crystal	symmetry	case	method	mean atomic volume [Å³/atom]
orthorhombic CrNi3	Pmmm, No. 47	biaxial ε∥ = +1.5%, (001) plane	MEAM (force field)	11.4
triclinic In2Si4O11	P-1, No. 2	-	rev-vdW-DF2	15.0